Simulation summary

substitutional Mo at the Al site of the Σ5 (310)[001] symmetric tilt grain boundary in CsCl-type RhAl, X_Al substitutional at the GB, distance to GB plane 1.9 Å, one X atom per 0.84 nm²; r²SCAN (remark: not checked against measurements); segregation energy from a substitutional site in bulk RhAl (negative if bound) -0.84 eV